Computed values

Q: What does harmonic transition-state theory on rev-vdW-DF2 give for the reaction CH4* → CH3* + H* on Cu(111) (remark: this method missed its lab check on barriers)?
A: The log10 k_fwd (s⁻¹) at 200 °C is -3.9, the log10 k_fwd (s⁻¹) at 300 °C is -1.3, the log10 k_fwd (s⁻¹) at 400 °C is 0.5, the base-10 logarithm of the per-site reverse rate constant in s⁻¹ at 300 °C and unit coverages is 7.0 and the log10 of the reactive sticking probability at 300 °C is -12.9.

Task: estimate the harmonic transition-state theory on optB88-vdW//rev-vdW-DF2 result for the reaction cyclo[CH2CH2CH2CHCHCH]* → chd* + H* on Ru(10-11) (chd: 1,3-cyclohexadiene) (remark: the same calculation in rev-vdW-DF2 missed its lab check on barriers).
Answer: log10 k_fwd (s⁻¹) at 200 °C 13.0, log10 k_fwd (s⁻¹) at 300 °C 13.1, log10 k_fwd (s⁻¹) at 400 °C 13.1 and base-10 logarithm of the per-site reverse rate constant in s⁻¹ at 300 °C and unit coverages 8.5

Q: What does harmonic transition-state theory on RPBE//rev-vdW-DF2 give for the elementary step *CHNH2 → *CNH2 + *H on the Si/Ti-terminated (131) facet of TiSi2 (C54 structure, a < b < c)?
A: The log10 k_fwd (s⁻¹) at 200 °C is 5.8, the log10 k_fwd (s⁻¹) at 300 °C is 7.1, the log10 k_fwd (s⁻¹) at 400 °C is 8.0 and the base-10 logarithm of the per-site reverse rate constant in s⁻¹ at 300 °C and unit coverages is 8.4.

Task: estimate the harmonic transition-state theory on RPBE//rev-vdW-DF2 result for the decomposition of adsorbed Mo(NH)(CO)2 to adsorbed Mo(CO)2 and NH over the Mo/N-terminated (001) surface of β-Mo2N.
Answer: log10 k_fwd (s⁻¹) at 200 °C 5.5, log10 k_fwd (s⁻¹) at 300 °C 6.9 and log10 k_fwd (s⁻¹) at 400 °C 7.8

Task: estimate the harmonic transition-state theory on r2SCAN+rVV10//rev-vdW-DF2 result for C2* → 2 C* on the Al-terminated RuAl(100) surface (remark: the same calculation in rev-vdW-DF2 missed its lab check on barriers).
Answer: log10 k_fwd (s⁻¹) at 200 °C -14.9, log10 k_fwd (s⁻¹) at 300 °C -10.1, log10 k_fwd (s⁻¹) at 400 °C -6.7 and base-10 logarithm of the per-site reverse rate constant in s⁻¹ at 300 °C and unit coverages 3.2

Task: estimate the harmonic transition-state theory on RPBE//rev-vdW-DF2 result for the reaction Al(C2H5)2(Cp)* → Al(C2H5)2* + (Cp)* on Al/Co-terminated CoAl(110) (remark: the program warned about an electronic state; no saddle was found on the path).
Answer: log10 k_fwd (s⁻¹) at 200 °C 12.1, log10 k_fwd (s⁻¹) at 300 °C 12.7, log10 k_fwd (s⁻¹) at 400 °C 13.1, base-10 logarithm of the per-site reverse rate constant in s⁻¹ at 300 °C and unit coverages 11.9 and log10 of the reactive sticking probability at 300 °C -0.6

Q: What does harmonic transition-state theory on optB88-vdW//rev-vdW-DF2 give for the decomposition CH3NH* → CH3N* + H* over Si-terminated PtSi(011), indexed with b < a < c (remark: the same calculation in rev-vdW-DF2 missed its lab check on barriers)?
A: The log10 k_fwd (s⁻¹) at 200 °C is -5.0, the log10 k_fwd (s⁻¹) at 300 °C is -1.9 and the log10 k_fwd (s⁻¹) at 400 °C is 0.2.

Task: estimate the harmonic transition-state theory on optB88-vdW//rev-vdW-DF2 result for the reaction CCHCHC* → 2 CHC* on Al/Ni-terminated NiAl(110) (remark: the same calculation in rev-vdW-DF2 missed its lab check on barriers).
Answer: log10 k_fwd (s⁻¹) at 200 °C -2.0, log10 k_fwd (s⁻¹) at 300 °C 0.6, log10 k_fwd (s⁻¹) at 400 °C 2.4 and base-10 logarithm of the per-site reverse rate constant in s⁻¹ at 300 °C and unit coverages 2.6